First-principles data

orthorhombic In2Cu3Sb in Amm2
functional: vdW-DF-C09
volume: 18.3 Å³/atom

AgZnTe2 in I-42d, -1.5% uniaxial strain along [110]
functional: PBEsol
volume: 28.7 Å³/atom

tetragonal KCsH2I4 in I422
functional: PBEsol
volume: 37.7 Å³/atom

tetragonal SnSeS in P4/mbm
functional: HSE06
volume: 24.1 Å³/atom

orthorhombic Ni3Pt2Mn2 in Cmmm
functional: r²SCAN
volume: 13.5 Å³/atom

tetragonal CoRu2MgC in P4/mmm
functional: HSE06
volume: 12.0 Å³/atom

monoclinic ZrNbN2 in C2/m
functional: PBEsol
volume: 11.1 Å³/atom

tetragonal Ni9Mn2Hf in I4/mmm, 67% unlike-species pairs, I4/mmm ordering
functional: PBEsol
volume: 11.3 Å³/atom